Computed values

ethanedinitrile (C2N2) [Pbca] by LDA (remark: doubtful: the cell may not be fully relaxed) => electron effective mass 2.40 m_e